DFT results

Task: estimate the RPBE result for In diffusion in bulk Ru (remark: the same calculation in r2SCAN missed its lab check).
Answer: energy barrier for migration of the pair formed by In on a Ru site and a Ru vacancy 2.29 eV